freestanding Hf0.5Zr0.5O2 membrane with (-111) faces and 6 cation layers, derived from the monoclinic P21/c polymorph, Hf and Zr in alternate planes, bare, doped with 1 Ce for Hf per 44 Å² cell, dopants in the outermost cation layer by one-shot HSE06 on r2SCAN+rVV10 orbitals and geometries (remark: the same calculation in r2SCAN+rVV10 missed its lab check) -> Ce segregation energy from the middle of the slab, negative values favourable -1.069 eV per Ce